Computed values

Q: What does rev-vdW-DF2 give for cyclo[C(O)CCH2CHCCCH2CH2]* + * → cyclo[CCCH2CH2CCCH2CH]* + O* over Ir(100) (remark: this method missed its lab check)?
A: The intrinsic activation energy of the surface step, from the adsorbed reactant is 1.36 eV.

Q: What does PBEsol ΔSCF on r2SCAN geometries give for a complex of an In-site vacancy and a Ti substitutional on In in c-In2O3 (charge -2, on the In site with 6 O at 2.18 Å and the In site with 6 O at 2.13 to 2.23 Å, atom: O with 1 Ti at 1.93 Å and 2 In at 2.09 to 2.12 Å, 1.9 Å from the defect) (remark: such values missed their lab check)?
A: The ΔBE(O 1s) vs. defect-free bulk is -1.05 eV.

Task: estimate the HSE06 on r2SCAN geometries result for an In atom (bonded to 6 O; 3.95 Å from the defect) at an O vacancy holding one H (charge +1; as H on metal; the missing O was bonded to 3 In and 1 Zn; nearest metals In at 2.1 Å, In at 2.2 Å, Zn at 2.2 Å, In at 2.4 Å and Ga at 2.9 Å) in amorphous mixed oxide of indium, gallium and zinc in the atomic proportions 3:1:1 (remark: such values missed their lab check, which had only other elements; a learned potential made the glass).
Answer: ¹¹⁵In NMR quadrupolar coupling parameter C_Q 126 MHz

Task: estimate the r2SCAN result for Hf_Zr in a-ZrB2 (mean over sites) (remark: not checked against measurements; a learned potential made the glass; sites were chosen for an easy hop of the host's atom).
Answer: binding energy with an adjacent zirconium vacancy, positive when binding is favorable -0.02 eV, migration barrier into a neighboring Zr vacancy 1.47 eV and vacancy-assisted diffusion activation energy measured from the Zr self-diffusion value (difference of migration barriers, less the binding to the vacancy) 0.19 eV

Task: estimate the r2SCAN result for 3C-SiC (F-43m) containing 3.0×10²¹ cm⁻³ of substitutional Zn_Si (6.25% of the Si sublattice) (periodic array of neutral dopants, at the undoped r2SCAN lattice) (remark: not checked against measurements).
Answer: mean normal strain (ε_xx + ε_yy + ε_zz)/3 on freeing the cell 0.467 %, Δa/a per unit doping concentration 1.55 Å^3 and calculated energy gap change attributable purely to doping-induced lattice strain 0.009 eV

Task: estimate the r2SCAN+rVV10 result for perovskite SrTiO3 with 1 In for Ti and 1 interstitial H in 8 formula units (lowest arrangement found, stress-free, space group P1, pseudocubic axes a ≤ b ≤ c) (remark: this method missed its lab check; the cell is polar, so this may be a frozen ferroelectric's response; omits the quantum motion that keeps real SrTiO3 non-polar).
Answer: fractional soft-mode contribution to ε_ion along c 0.19

Q: What does optB88-vdW//rev-vdW-DF2 give for atomic H adsorbed on Ru(10-15) precovered with 1.2 dmbd per nm² (1.69 nm² cell, dmbd: 2,3-dimethylbutadiene) (remark: the same calculation in rev-vdW-DF2 missed its lab check on clean surfaces; the clean surface's cell may differ in width)?
A: The shift in adsorption energy vs. the clean surface (positive if weaker) is -0.04 eV.

Q: What does rev-vdW-DF2 give for the cleavage of adsorbed RuO4 to adsorbed RuO3 plus adsorbed O on Ru/Si-terminated CsCl-type RuSi(110) precovered to 7.2 CH3 per nm² (0.97 nm² cell) (remark: this method missed its lab check on clean surfaces' barriers; the surface itself rearranges; an adsorbed state may be short-lived; no saddle, and the path may rise further)?
A: The barrier along the proposed path, relative to the adsorbed reactant is 0.34 eV.

Task: estimate the r2SCAN result for Li_Ru in a-Ru37Ta37N26 (mean over sites) (remark: not checked against measurements; a learned potential made the glass; only 1 site gave a value; sites were chosen for an easy hop of the host's atom).
Answer: binding energy with an adjacent ruthenium vacancy, positive when binding is favorable 0.39 eV

Task: estimate the LDA result for (K, Ta) co-doped Ruddlesden-Popper Sr4Ti3O10 (1 K on Sr sites and 1 Ta on Ti sites per 2 formula units) (lowest arrangement found, stress-free, space group C2, the ideal Ruddlesden-Popper cell's axes a ≤ b) (remark: not checked against measurements).
Answer: a-axis lattice constant 3.848 Å, b 3.849 Å, cell parameter along the c axis 28.207 Å, cell volume per formula unit 208.85 Å^3 and mean angle subtended at a shared anion by adjacent octahedral cations 170.0 deg

Task: estimate the r2SCAN+rVV10 result for the reaction OH* + MeOH → OMe* + H2O (surface group's replacement) on hydroxylated bixbyite Y2O3(111), with 3.1 bridging OH per nm² (1.94 nm² cell) (remark: the product isn't quite the equation's).
Answer: slab HOMO energy vs. vacuum after reaction (any gas-phase product removed) -5.22 eV, vacuum-aligned lowest empty level of the slab after reaction and purge of any gaseous product -1.34 eV and Δμ_⊥ per cell after the step vs. the surface before it (positive outward, any gas product removed) -0.09 e Å

Q: What does LAK on r2SCAN geometries give for an O atom (bonded to 3 Ga; 3.28 Å from the defect) at an O vacancy (charge +2; the missing O was bonded to 3 Ga; nearest metals Ga at 1.8 Å, Ga at 2.5 Å, Ga at 2.5 Å, Ga at 2.5 Å and Ga at 3.1 Å) in Ga2O3 with an amorphous structure (remark: such values missed their lab check; a learned potential made the glass; includes a lasting rearrangement of the glass)?
A: The ¹⁷O quadrupole coupling C_Q (eQV_zz/h) is 5.02 MHz.

Task: estimate the PBE0-D3(BJ)/SMD//B3LYP-D4 with no outer waters and a literature proton hydration energy result for the dissociation of C4H6O5 into H⁺ and C4H5O5⁻ in aqueous solution (ligand, in any protonation state: L-malate) (remark: the same calculation in ωB97M-V/SMD missed its lab check; the method's mean absolute error on like measurements is 3.8 log units).
Answer: pKa value at 25 °C 5.2

Q: What does HISS give for Ga on Al's site next to interstitial H in α-Al2O3 in R-3c (net spin 1 μB at charge 0 and 0 μB at charge -1) (remark: one charge is never the lowest (negative U))?
A: The ΔQ in the one-dimensional configuration coordinate diagram (0/-1) is 3.09 amu^½ Å and the maximum ionic displacement between the 0 and -1 charge states is 0.29 Å.

Q: What does r2SCAN+rVV10 give for the reaction B2H6(g) → BH3* + BH3(g) (dissociative adsorption; one BH3 stays on the Ge atom) at the two atoms of one dimer (bare Ge and bare P) on otherwise H-covered Ge(001)-2×1 (2.56 nm² cell) (remark: this method missed its lab check on barriers; a lower path may exist; no saddle was found; the path ends above the lowest product, and the step's own rise may be far lower)?
A: The overall energy barrier including desorption (largest rise from any state to a later one) is 1.52 eV.

Q: What does harmonic transition-state theory on rev-vdW-DF2 give for the reaction SiH3N(CH3)2* → SiH2N(CH3)2* + H* on Si-terminated TaSi2(10-12) precovered with 7.9 Br per nm² (1.53 nm² cell) (remark: this method missed its lab check on clean surfaces' barriers; the surface itself rearranges; an adsorbed state may be short-lived; it may split as it lands; the layer has a lower arrangement that the search missed; the layer rearranges into a higher form than its reference, and a lower one may exist; may include a further rebuilding of the surface; may be too fast, as any rise to the separated fragments isn't counted)?
A: The log10 of the rate constant of the forward reaction in s⁻¹ at 200 °C is -2.2, the log10 of the rate constant of the forward reaction in s⁻¹ at 300 °C is 0.0 and the log10 of the rate constant of the forward reaction in s⁻¹ at 400 °C is 1.6.

Q: What does r2SCAN give for Au_i diffusion in tetragonal IrO2 in P42/mnm (remark: not checked against measurements; a structure wasn't relaxed in its final electronic state)?
A: The diffusion barrier along [001] is 0.07 eV, the migration barrier in all three dimensions is 2.04 eV and the dissolution energy of Au at the rate-limiting saddle point (reference: bulk gold) is 7.27 eV.

Task: estimate the ωB97M-V/C-PCM//B3LYP-D4 result for the aqueous cleavage of the Si-O bond of SiF3-OHf(OH)3 (a cluster model of a silicate of Hf) by HF with H3O⁺ (3 further explicit waters, etchant at 1 mol/L, its parts already together, an alternative to the lowest path found, associative path) (remark: this method missed its lab check; the metal has fewer neighbors than in many solids, so may react far more easily than its film; the metal may hold too few waters; forms with a further bridge, which can be much lower, were left out).
Answer: Gibbs free energy barrier at 25 °C (largest rise from the reactants or any preceding minimum) 42.8 kJ mol⁻¹

Task: estimate the PBEsol + defect scattering theory result for a complex of a Ti-site vacancy and an interstitial B atom in orthorhombic TiSi2 in Fddd (in a hole beside the vacant site, with a the shortest axis and c the longest) (remark: not checked against measurements; another form has nearly the same energy).
Answer: direction-averaged residual resistivity per atomic percent in the dilute limit 35.9 μΩ cm per at.%

Q: What does HSE06 ΔSCF on r2SCAN geometries give for a Ti substitutional on In in zinc-blende InP in F-43m (charge +1, atom: P with 1 Ti at 2.40 Å and 3 In at 2.61 Å, 2.4 Å from the defect) (remark: such values missed their lab check, which had only other elements; one k-point can split like atoms by about 0.3 eV)?
A: The ΔBE(P 2p) vs. defect-free bulk is 0.25 eV.

Task: estimate the HSE06 result for interstitial N near the a-HfO2/a-InGaZn4O7 interface (0.6 Å into the amorphous HfO2 from interface 2, bonded to 3 O at charge +5, bonded to 1 Hf + 1 In + 1 O + 1 Zn at charge -1, Fermi level at the VBM of amorphous InGaZn4O7, against N2 molecules) (remark: one site in one model; includes a wider rearrangement of the stack; the defect moves or rebonds away from this site; not converged with the cell's size; not checked against measurements).
Answer: E_f (q = -1) 6.21 eV

Q: What does HSE06-D3(BJ)//r2SCAN+rVV10 give for the reaction Hf* + 4 F* + 4 HNMe2(g) → Hf vacancy + Hf(NMe2)4(g) + 4 HF(g) at a top Hf atom (originally bonded to 6 F; already out on the surface, 6.3 Å from its lattice site) on fluorinated monoclinic HfO2(-111), with 18.3 F per nm² (in a rebuilt form of the surface, 1.31 nm² cell) (remark: r2SCAN+rVV10 missed its lab check on which materials etch; the surface has many rebuilt forms, and lower ones may exist; the surface is metastable, as it has a lower form)?
A: The overall energy of reaction per atom etched is 6.97 eV.

Task: estimate the HSE06 on r2SCAN+rVV10 geometries result for AlN:Mg,Hf (16.7 and 16.7 cat%, respectively), layered hexagonal structure with the layers fixed flat (clamped to the wurtzite phase's (0001) plane at -2% biaxial strain, one quasi-random Al32Mg8Hf8N48 cell) (remark: this method missed its lab check).
Answer: calculated energy band gap (counting any defect levels) 2.0 eV

Task: estimate the HISS result for substitutional Mg replacing the dangling-bond Al of the N3 back-bonded site near a Si3N4–polar Al0.25Ga0.75N interface (0.7 Å into the Al0.25Ga0.75N from interface 1, the metal face, (0001), of Al0.25Ga0.75N against Si3N4) (remark: one site in one model; one charge is only metastable; the same calculation in HSE06 missed its lab check).
Answer: ε(0/-1) − E_VBM, Al0.25Ga0.75N 4.83 eV and ε(-1/-2) − E_VBM, Al0.25Ga0.75N 5.13 eV